DFT results

Crystal & Case & Functional & Remark & Smallest bond length d(Ir–Ir) [angstrom] & Longest Ir–Ir bond [angstrom] & Ir–N bond length to the adsorbate [angstrom] \\
\hline
clean Ir(111) surface & surface Ir atom (bonded to 9 Ir, and to N of the adsorbate; 0.1 Å above the adsorbate-free surface's top heavy atom; one of 3 alike) beside reacted Sn(NMe2)4 (split into C6H18N3Sn (on Ir) and C2H6N (on Ir)), adsorbed at an areal density of 0.98/nm² & r2SCAN+rVV10 & other products may be lower & 2.65 & 2.88 & 2.19 \\